Within GFN1-xTB (tight binding), B3AlP3As in Amm2 (at 1.5 GPa) is found to have a DOS within ~0.2 eV of E$_F$ of 0.007 states/eV per atom. cobalt aluminum germanide (CoAlGe) in P4/nmm, tetragonal ((110) biaxial strain, ε = +2%) was studied in HSE06, where its softest optical mode frequency at q = 0 (negative if unstable) equals 138.0 cm⁻¹. Within HSE12s, lanthanum nickel germanide (LaNiGe$_2$) in R$\bar{3}$m, rhombohedral is found to have a DOS within ~0.2 eV of E$_F$ of 0.295 states/eV per atom and an avg. Fermi velocity v$_F$ of 6.670 10⁵ m/s. Within LDA, OSb$_2$Sr$_4$ in I4mm, tetragonal is found to have an electron effective mass of 0.19 m0.